DFT results

When Nb2VWC3 [R3m] is calculated with PBEsol, the average volume per atom is 11 Å³ per atom.

When PdRb2SSe(100) surface [Cmc2_1, No. 36] (7.4 Å film) is calculated with HSE06, the electron affinity is 1.6 eV.

We ran LDA on a Ru_Sn center in L12 Ni3Sn (1 in 8) and found that its DOS within ~0.4 eV of E_F is 0.864 states/eV per atom, its net spin magnetic moment per cell is 0.000 Bohr magnetons and its largest single-site spin moment (m_max) is 0.000 Bohr magnetons.

We ran mBEEF on a Ge_Al center in Al2RhZr6 [P-62m, No. 189] (1 in 6) and found that its DOS within ~0.4 eV of E_F is 0.970 states/eV per atom.

When a Cd_Ag center in AgAuS2 [P-1, No. 2] (1 in 9) is calculated with TASK, the calculated energy of the lowest unoccupied state relative to the highest occupied state is 0.000 eV.

When AlO6TaZr [P4_2nm, No. 102] is calculated with HSE06, the average volume per atom is 11 Å³ per atom.

When P3W2(100) surface [C2/m, No. 12] (10.4 Å film) is calculated with HSE12s (remark: doubtful: it includes the strain energy of another functional's geometry), the surface energy is 1.2 J/m2.

We ran r2SCAN on Br7Mn2Rb3 [I4/mmm, No. 139] (remark: not the ground state) and found that its average volume per atom is 33 Å³ per atom.

We ran HSE06 on a neutral Sb vacancy in rock-salt LaSb [Fm-3m] (32-atom cell) and found that its DOS within ~0.4 eV of E_F is 0.257 states/eV per atom.

When Ge2Hf3Ni2Si2Zr [Cm, No. 8] is calculated with PBEsol, the average volume per atom is 16 Å³ per atom.

When AgCu2Ni3O6 [C2/m, No. 12] is calculated with PBEsol+DMFT, the maximum long-time d-shell magnetic moment in the paramagnetic phase is 1.476 Bohr magnetons, the largest equal-time local magnetic moment of any d shell is 1.700 Bohr magnetons and the mass enhancement factor is 3.412.

We ran PET-OMat-S (machine-learned potential) on C4VW3 [Fmm2, No. 42] and found that its polycrystalline shear wave velocity is 4.271 km s⁻¹ and its Debye temperature derived from elastic moduli is 647.9 K.